Computed values

RPBE on r2SCAN geometries run on TiAlN2 (I41/amd), Co migration by the vacancy mechanism, an ordered alloy, on N's site, paired with a vacancy of N (remark: the same calculation in r2SCAN missed its lab check; a lower path may be missing; diffusion in real samples may be far faster) finished: activation energy for diffusion including the vacancy formation energy relative to N2 = 5.23 eV